Calculated properties

Compound	Space group	Theory	net spin moment [μB/atom]
tetragonal Ag₃Sb	I4/mmm	GGA-PBEsol	0.0